Simulation summary

Pt<sub>2</sub>MgCaO<sub>6</sub> (R3, #146) was studied in r2SCAN meta-GGA, where its ε<sub>s</sub> equals 13.6.
Within DFT (PBEsol), GaRbCs<sub>2</sub>F<sub>6</sub> (R-3, #148) is found to have an ε<sub>s</sub> of 9.5.
MgCdZn4S6 (P3m1) was studied in DFT (PBEsol), where its ε<sub>s</sub> equals 8.7.
RhMgNaH<sub>6</sub> (F-43m, #216) was studied in r2SCAN meta-GGA, where its ε<sub>s</sub> equals 15.3.
In the lab, Sr(Zn0.5W0.5)O3 (alloy, P21/c) shows a static permittivity of 27.5 (ceramic, at microwave frequency). tetragonal double perovskite WZnSr<sub>2</sub>O<sub>6</sub> was studied in r2SCAN meta-GGA, where its ε<sub>s</sub> equals 28.4.
RhLi<sub>2</sub>O<sub>2</sub>F (P-3m1, #164) was studied in DFT (PBEsol), where its ε<sub>s</sub> equals 17.6.
Within r2SCAN meta-GGA, PdK<sub>2</sub>S<sub>2</sub> (Immm, #71) is found to have an ε<sub>s</sub> of 8.7.
In experiments on unstrained SiO2 (amorphous, silica glass), the static permittivity is 3.8 (298 K). Within DFT (PBEsol), coesite (SiO<sub>2</sub>) (C2/c, #15) (+1% biaxial strain parallel to (010)) is found to have an ε<sub>s</sub> of 5.3.
Within DFT (PBEsol), HfSn<sub>2</sub>SiO<sub>8</sub> (Cmmm, #65) is found to have an ε<sub>s</sub> of 21.5.
AuLi<sub>5</sub>O<sub>4</sub> (C2/m, #12) was studied in DFT (PBEsol), where its ε<sub>s</sub> equals 8.1.
Zn<sub>2</sub>CdS<sub>3</sub> (Cc, #9) (pressure: 4 GPa) was studied in DFT (PBEsol), where its ε<sub>s</sub> equals 8.8.
Within r2SCAN meta-GGA, Ga<sub>2</sub>BaSeSTe<sub>2</sub> (Ama2, #40) is found to have an ε<sub>s</sub> of 10.7.
Within DFT (PBEsol), HfLuSbO<sub>6</sub> (P312, #149) (cell parameters taken from LaHfSbO<sub>6</sub>) is found to have an ε<sub>s</sub> of 32.4.
LaAcK<sub>2</sub>Se<sub>4</sub> (P2/m, #10) was studied in r2SCAN meta-GGA, where its ε<sub>s</sub> equals 11.6.
Within DFT (PBEsol), Mg<sub>2</sub>C (Fm-3m, #225) (+1.5% biaxial strain parallel to (001)) (remark: doubtful) is found to have an ε<sub>s</sub> of 18.1.
NaHClBr (Cm, #8) (-0.75% biaxial strain parallel to (100)) was studied in r2SCAN meta-GGA, where its ε<sub>s</sub> equals 6.9.
CsH2N (Cm) (-1% biaxial strain in the (100) plane) was studied in DFT (PBEsol), where its ε<sub>s</sub> equals 18.8.
Within DFT (PBEsol), ZnBaO<sub>2</sub> (Cmcm, #63) is found to have an ε<sub>s</sub> of 19.5.
In the lab, SnSrO3 (perovskite, Pnma) shows a static permittivity of 18 (ceramic, 293 K, at 1 MHz). Within DFT (PBEsol), tetragonal SnSrO<sub>3</sub> is found to have an ε<sub>s</sub> of 19.9.
Experiment gives unstrained AlCuS2 (I-42d) a static permittivity of 7. AlCuS<sub>2</sub> (P6<sub>3</sub>/mmc, #194) (-1.2% uniaxial deformation along [11-20]) was studied in r2SCAN meta-GGA, where its ε<sub>s</sub> equals 9.2.
Within DFT (PBEsol), SrBa<sub>2</sub>Cl<sub>6</sub> (P-62m, #189) is found to have an ε<sub>s</sub> of 10.2.
Within DFT (PBEsol), Y<sub>3</sub>LaCa<sub>3</sub>O<sub>9</sub> (R3, #146) is found to have an ε<sub>s</sub> of 18.2.
AlGaBAs<sub>3</sub> (Imm2, #44) was studied in DFT (PBEsol) (remark: doubtful), where its ε<sub>s</sub> equals 13.8.
Within r2SCAN meta-GGA, BaHOCl (P63mc) is found to have an ε<sub>s</sub> of 6.8.
Experiment gives unstrained WCaO4 (I41/a) a static permittivity of 10 (ceramic, microwave frequency, sintered 1150 C). Within DFT (PBEsol), WCaO<sub>4</sub> (P2/c, #13) (+0.8% biaxial strain parallel to (100)) is found to have an ε<sub>s</sub> of 14.4.
Experimentally, unstrained ZrBaO3 (perovskite, Pm-3m) has a static permittivity of 43 (298 K). cubic perovskite ZrBaO<sub>3</sub> ([110]–[001] shear strain: +4.5%) was studied in DFT (PBEsol) (remark: doubtful: two programs disagree under PBEsol), where its ε<sub>s</sub> equals 81.8.
RbCuCl2 (C2/m) was studied in DFT (PBEsol), where its ε<sub>s</sub> equals 3.5.
Within r2SCAN meta-GGA, CdLiRbO<sub>2</sub> (P3m1, #156) is found to have an ε<sub>s</sub> of 10.4.
In experiments on Ga2S3 (γ, F-43m), the static permittivity is 7.5 (298 K, infrared reflectivity). Within r2SCAN+D3(BJ)-ATM, alpha′-Ga<sub>2</sub>S<sub>3</sub> (Cc, #9) is found to have an ε<sub>s</sub> of 9.4.
AgYCaSSe<sub>2</sub> (Cmcm, #63) was studied in DFT (PBEsol), where its ε<sub>s</sub> equals 20.5.
Within SOGGA, Rb2CdF2I2 (I4/mmm) is found to have an ε<sub>s</sub> of 7.8.
AlGa<sub>5</sub>InP<sub>7</sub> (R3m, #160) was studied in DFT (PBEsol) (remark: doubtful), where its ε<sub>s</sub> equals 12.6.